Computed values

At the HSE06 level, the (110) surface plane of Sc<sub>5</sub>MnCu<sub>4</sub> in P4/mmm, no. 123 (9.0 Å slab) (remark: doubtful: it includes the strain energy of another functional's geometry) shows a surface energy of 1.30 J/m2.

According to PBEsol, the (100) surface plane of SrB<sub>2</sub>C<sub>2</sub> in P4/mbm, no. 127 (5.4 Å slab) has a surface energy of 2.16 J/m2.

At the PBEsol level, the (100) surface plane of Sc<sub>2</sub>CoSi<sub>2</sub> in P4/mbm, no. 127 (15.2 Å slab) shows a surface energy of 1.95 J/m2.

According to PBEsol, the (11-20) surface of InAuSb2 in P3m1 (6.4 Å film) has a surface energy of 0.27 J/m2.

At the HSE06 level, the (100) surface plane of Co<sub>4</sub>Zn in I4/m, no. 87 (8.3 Å slab) (remark: doubtful: it includes the strain energy of another functional's geometry) shows a surface energy of 1.56 J/m2.

According to LDA, the (110) surface plane of MgPt<sub>4</sub>Pd<sub>4</sub> in I4/mmm, no. 139 (11.8 Å slab) (remark: doubtful: it includes the strain energy of another functional's geometry) has a surface energy of 2.51 J/m2.

At the SCAN+rVV10 level, the (100) surface plane of Ca<sub>2</sub>AsH in P4/nmm, no. 129 (4.4 Å slab) (remark: doubtful: it includes the strain energy of another functional's geometry) shows a surface energy of 0.63 J/m2.

According to SOGGA, the (110) surface plane of TiCo<sub>2</sub>Al<sub>2</sub> in I4mm, no. 107 (11.9 Å slab) (remark: doubtful: it includes the strain energy of another functional's geometry) has a surface energy of 2.29 J/m2.

According to HSE06, the (11-20) surface plane of Ti<sub>3</sub>MoAl<sub>2</sub> in P-3m1, no. 164 (8.9 Å slab) (remark: doubtful: it includes the strain energy of another functional's geometry) has a surface energy of 2.40 J/m2.

According to SCAN, the (10-10) surface of LiIO3 in P63 (14.0 Å film) (remark: doubtful: it includes the strain energy of another functional's geometry) has a surface energy of 0.53 J/m2.

According to PET-OMat-S (machine-learned potential), the (11-20) surface plane of Ca<sub>2</sub>LaAg<sub>2</sub>Ge<sub>2</sub> in R-3m, no. 166 (4.6 Å slab) has a surface energy of 0.59 J/m2.

At the r2SCAN level, the (110) surface plane of MoRh in P4/mmm, no. 123 (9.6 Å slab) shows a surface energy of 3.08 J/m2.

According to r2SCAN+D3(BJ), the (10-11) surface plane of Au<sub>2</sub>Sn<sub>3</sub> in R-3c, no. 167 (11.7 Å slab) (remark: doubtful: it includes the strain energy of another functional's geometry) has a surface energy of 0.66 J/m2.

According to HISS, the (010) surface plane of SiC in Amm2, no. 38 (9.4 Å slab) (remark: doubtful: it includes the strain energy of another functional's geometry) has a surface energy of 2.94 J/m2. Experimentally, SiC (hexagonal, P63mc) has a mean surface energy of 3 J/m².

At the PET-MAD-S 1.6 (machine-learned potential) level, the (101) surface plane of VMo<sub>4</sub>Ge<sub>3</sub> in I4/mcm, no. 140 (8.7 Å slab) shows a surface energy of 2.05 J/m2.

At the SevenNet-l3i5 (machine-learned potential) level, the (110) surface plane of Rh<sub>2</sub>ZnGe in P4/mmm, no. 123 (8.5 Å slab) shows a surface energy of 0.90 J/m2.

At the MACE-MPA-0 (machine-learned potential) level, the (110) surface of Ti4CuZn in P4/mmm (6.2 Å film) shows a surface energy of 1.66 J/m2.

According to PBEsol, the (10-11) surface of Fr2BiF6 in P-3m1 (7.6 Å film) has a surface energy of 0.12 J/m2.

At the HSE06 level, the (001) surface plane of YNiAu in P2<sub>1</sub>/c, no. 14 (13.7 Å slab) (remark: doubtful: it includes the strain energy of another functional's geometry) shows a surface energy of 1.40 J/m2.

According to MACE-MPA-0 (machine-learned potential), the (100) surface plane of Ca<sub>2</sub>SnO<sub>4</sub> in Pbam, no. 55 (11.5 Å slab) has a surface energy of 1.52 J/m2.

According to rev-vdW-DF2, the (110) surface of LaPt in Fm-3m (8.4 Å film) has a surface energy of 1.18 J/m2.

According to PET-OMAD-S (machine-learned potential), the (110) surface plane of Mg<sub>2</sub>C in Fm-3m, no. 225 (7.7 Å slab) has a surface energy of 1.37 J/m2.

According to HSE06, the (100) surface plane of CoNiInSb in P2<sub>1</sub>, no. 4 (19.4 Å slab) (remark: doubtful: it includes the strain energy of another functional's geometry) has a surface energy of 0.73 J/m2.

According to r2SCAN+D3(BJ)-ATM+SOC, the (001) surface plane of Sc<sub>3</sub>SiSe<sub>2</sub> in Immm, no. 71 (11.5 Å slab) (remark: doubtful: it includes the strain energy of another functional's geometry) has a surface energy of 1.02 J/m2.

According to r2SCAN+SOC, the (001) surface plane of Nb<sub>3</sub>WMo<sub>2</sub> in Imma, no. 74 (6.8 Å slab) (remark: doubtful: it includes the strain energy of another functional's geometry) has a surface energy of 2.94 J/m2.

According to r2SCAN+SOC, the (0001) surface plane of Nb<sub>5</sub>Mo<sub>4</sub> in P-3m1, no. 164 (8.3 Å slab) (remark: doubtful: it includes the strain energy of another functional's geometry) has a surface energy of 2.71 J/m2.

According to HSE06, the (010) surface plane of PdAgS<sub>4</sub> in P2/c, no. 13 (7.7 Å slab) (remark: doubtful: it includes the strain energy of another functional's geometry) has a surface energy of 0.11 J/m2.

According to HISS, the (100) surface plane of LaCoSb<sub>2</sub> in P4/nmm, no. 129 (10.9 Å slab) (remark: doubtful: it includes the strain energy of another functional's geometry) has a surface energy of 0.89 J/m2.

According to HSE06, the (110) surface plane of ScZrRuAg in P4mm, no. 99 (9.0 Å slab) (remark: doubtful: it includes the strain energy of another functional's geometry) has a surface energy of 1.49 J/m2.

At the PBEsol level, the (001) surface plane of CuSbS<sub>2</sub> in C2/c, no. 15 (5.3 Å slab) shows a surface energy of 0.18 J/m2.

According to r2SCAN, the (001) surface plane of GaO in P4<sub>1</sub>2<sub>1</sub>2, no. 92 (13.5 Å slab) has a surface energy of 1.76 J/m2.

According to MACE-MPA-0 (machine-learned potential), the (110) surface plane of PtNi<sub>2</sub>CuAl<sub>2</sub> in P4mm, no. 99 (4.1 Å slab) has a surface energy of 1.38 J/m2.